plasma-free ALD of Rh on Rh(100) with (ethylcyclopentadienyl)(1,3-cyclohexadiene)Rh(I) pulsed first, O₂ second and H₂ third, doses: 10 Pa for 2 s then 100 Pa for 10 s then 100 Pa for 10 s, with 5 s purges, chd: 1,3-cyclohexadiene by a mean-field microkinetic model on rev-vdW-DF2 (worse than guessing on published processes) (remark: this model missed its lab check; the model has no sink for the precursor's carbon, so any that stays limits growth; saturation is unsure, as dense layers rebuild the surface; the precursor may go on decomposing, so the real window may end far lower; the film may be impure) -> lowest temperature of the ALD window (scanned from 50 to 400 °C) 150 °C